Formula; Symmetry; Method; Hole effective mass along [001] [mₑ]; Hole effective mass along [100] [mₑ]; b-axis hole effective mass [mₑ]
SrBe2Si2O7; Pmn21; r2SCAN; 2.8; 3.8; 8.6